Simulation summary

formula; space group; case; functional; theoretical electronic band gap [eV]; experiment
GeF2; P212121; -3% biaxial strain in the (100) plane; HSE06@PBE; 5.13; -
cubic PbCsBr3; -; -; DFT-r2SCAN; 2.05; -
AlInAsSb; R3m, No. 160; -1% uniaxial deformation along [0001]; DFT-PBE; 0.00; -
La3AgSiS7; P63; -; DFT-PBE; 1.97; -
cubic TiPbO3; -; 4 GPa; WC; 1.53; -
zincblende BiGa; -; -; r2SCAN+rVV10; 0.00; -
Sb2S3; R-3m, No. 166; -1.5% (0001) biaxial strain, out-of-plane dimension fixed; PBE+D3(BJ); 0.18; unstrained Sb2S3 (orthorhombic, Pnma): band gap 1.72 eV (298 K, direct)
Al2Mg3N4; C2/c, No. 15; -; PBE0; 4.61; -
MgZn5O6; P-3m1; -; DFT-PBEsol; 1.04; -
Ga3PAs2; Cm, No. 8; -2.4% uniaxial deformation along [001]; HSE06@PBE; 1.36; -
antifluorite Na2Te; -; -; DFT (LDA); 2.11; -
CdOsBa2C6; Fm-3m, No. 225; -; DFT-PBE; 0.00; -